monoclinic FeCrLu2O6 [No. 14] by PBE+U => formation enthalpy -3.08 eV per atom